Calculated properties

At the DFT-r2SCAN level, tetragonal Bi2ErIO4 (No. 123) shows an ε∞ of 5.93, a lattice contribution to the permittivity ε_latt of 18.4, a n of 2.43, a refractive index anisotropy (Δn) of 0.174, a normal-incidence reflectance below the band gap of 0.175 and an electronic polarizability αe of 21.7 Å³ per formula unit. At the r2SCAN+U and HSE06 level, tetragonal MnMoNbO6 (No. 102) shows an ε∞ of 6.64, a lattice contribution to the permittivity ε_latt of 116, a n of 2.58, a refractive index anisotropy (Δn) of 0.133, a normal-incidence reflectance below the band gap of 0.194 and an electronic polarizability αe of 16.2 Å³ per formula unit. According to DFT-HSE06, monoclinic Br3Gd5O10Se2 (No. 12) has an ε∞ of 3.79, a n of 1.95, a refractive index anisotropy (Δn) of 0.111, a normal-incidence reflectance below the band gap of 0.103 and an electronic polarizability αe of 39.9 Å³ per formula unit. At the DFT-HSE06 level, rhombohedral Ag3NO3Se (No. 161) shows an ε∞ of 4.43, a n of 2.11, a refractive index anisotropy (Δn) of 0.043, a normal-incidence reflectance below the band gap of 0.127 and an electronic polarizability αe of 15.2 Å³ per formula unit. According to DFT-r2SCAN, trigonal MgO6PdTe (No. 163) has an ε∞ of 5.04, a lattice contribution to the permittivity ε_latt of 5.33, a n of 2.25, a refractive index anisotropy (Δn) of 0.515, a normal-incidence reflectance below the band gap of 0.147 and an electronic polarizability αe of 13.8 Å³ per formula unit. According to r2SCAN+U and HSE06, monoclinic CoNaO4P (No. 14) has an ε∞ of 2.43, a lattice contribution to the permittivity ε_latt of 2.76, a n of 1.56, a refractive index anisotropy (Δn) of 0.015, a normal-incidence reflectance below the band gap of 0.048 and an electronic polarizability αe of 7.46 Å³ per formula unit. At the DFT-r2SCAN level, TbAl3(BO3)4 (R32) shows an ε∞ of 3.09, a lattice contribution to the permittivity ε_latt of 7.31, a n of 1.76, a refractive index anisotropy (Δn) of 0.073, a normal-incidence reflectance below the band gap of 0.076 and an electronic polarizability αe of 17.7 Å³ per formula unit. At the DFT-r2SCAN level, rhombohedral Ba9O24Si6Y2 (No. 148) shows an ε∞ of 3.26, a lattice contribution to the permittivity ε_latt of 17.0, a n of 1.80, a refractive index anisotropy (Δn) of 0.024, a normal-incidence reflectance below the band gap of 0.082 and an electronic polarizability αe of 66.3 Å³ per formula unit.